[PET-OMAD-S (machine-learned potential)] Cd3Pt4Cu in I4/mmm, no. 139: bulk modulus = 168 GPa
[PET-OMAD-S (machine-learned potential)] Ru2PtAl3 in Cmmm, no. 65: bulk modulus = 201 GPa